Simulation summary

We ran transition-state theory on rev-vdW-DF2//r²SCAN+rVV10 on MoO2Cl2 adsorbed on a full inhibitor layer of acetic acid (bound by AcOH → C2H3O2* + ½ H2; 6.7 per nm²), less one molecule per cell, on bare Cu(111) (1.48 nm² cell, gas at 10 Pa) (remark: not checked against measurements; it binds more strongly between the inhibitors; rates may be too high at low temperature; with estimated vibrations) and found that its log10(θ) at adsorption-desorption equilibrium for the intact molecule, 400 °C, reactions ignored is -9.6.
We ran transition-state theory on rev-vdW-DF2//r²SCAN+rVV10 on H2 adsorbed on a full inhibitor layer of butylphosphonic acid (bound by BuPO3H2 → PC4H10O3* + ½ H2; 5.7 per nm²) on clean Ru(0001) (1.57 nm² supercell, gas pressure 10 Pa) (remark: r2SCAN+rVV10 missed its lab check on layers' densities and losses; includes a rearrangement of the surface) and found that its log10(θ) at adsorption-desorption equilibrium for the intact molecule, 250 °C, reactions ignored is -8.6.
When (cyclopentadienyl)tris(dimethylamido)hafnium adsorbed on a full inhibitor layer of benzenethiol (bound by PhSH + NH2* → C6H5S* + NH3; 3.4 per nm²) on a-Si₃N₄ slab terminated by NH₂ (4.3 nm⁻²) and NH (4.3 nm⁻²) (1.16 nm² supercell, gas pressure 10 Pa) is calculated with transition-state theory on r²SCAN+rVV10 (remark: not checked against measurements; one patch of a glass that a learned potential made; the slab has a lower form; with estimated vibrations), the log10(θ) at adsorption-desorption equilibrium for the intact molecule, 250 °C, reactions ignored is -9.1.
When HfCl4 adsorbed on a full inhibitor layer of HCOOH (bound by HCOOH + OH* → CHO2* + H2O; 6.7 per nm²), less one molecule per cell, on amorphous HfO₂ with 6.7 OH/nm² (1.19 nm² supercell, gas pressure 10 Pa) is calculated with transition-state theory on rev-vdW-DF2//r²SCAN+rVV10 (remark: not checked against measurements; one patch of a glass that a learned potential made; with estimated vibrations), the log10(θ) at adsorption-desorption equilibrium for the intact molecule, 250 °C, reactions ignored is -3.8.
We ran transition-state theory on ωB97M-V//r²SCAN+rVV10 on H2O adsorbed on a full inhibitor layer of acetic acid (bound by AcOH + OH* → C2H3O2* + H2O; 0.7 per nm²) on methylated amorphous SiO2 (a model of SiOCH), with 2.8 Si-CH3 and 1.4 OH per nm² (1.45 nm² cell, gas at 10 Pa) (remark: r2SCAN+rVV10 missed its lab check on layers' densities and losses; one patch of a glass that a learned potential made; the slab may have a lower form) and found that its log10(θ) at adsorption-desorption equilibrium for the intact molecule, 250 °C, reactions ignored is -6.8.
When SiHCl3 adsorbed on buckled-dimer p(2×2) phase of the clean (100) face of germanium (1.28 nm² supercell, gas pressure 10 Pa) is calculated with transition-state theory on optB88-vdW//r²SCAN+rVV10 (remark: not checked against measurements), the log10(θ) at adsorption-desorption equilibrium for the intact molecule, 250 °C, reactions ignored is -7.7.
When HfCl4 adsorbed on a full inhibitor layer of acetylacetone (enol) (bound by Hacac → C5H7O2* + ½ H2; 2.7 per nm²) on clean W(110) (1.48 nm² supercell, gas pressure 10 Pa) is calculated with transition-state theory on optB88-vdW//r²SCAN+rVV10 (remark: not checked against measurements; with estimated vibrations), the log10(θ) at adsorption-desorption equilibrium for the intact molecule, 250 °C, reactions ignored is -8.9.
We ran transition-state theory on r²SCAN+rVV10 on tricarbonyl(cycloheptatriene)molybdenum adsorbed on a full inhibitor layer of (dimethylamino)trimethylsilane (bound by SiMe3(NMe2) + H* → SiC3H9* + C2H7N; 2.7 per nm²), less one molecule per cell, on amorphous Al2O3 with 7.2 OH per nm² (1.11 nm² cell, gas at 10 Pa) (remark: not checked against measurements; one patch of a glass that a learned potential made; the slab has a lower form; with estimated vibrations) and found that its log10(θ) at adsorption-desorption equilibrium for the intact molecule, 250 °C, reactions ignored is -6.3.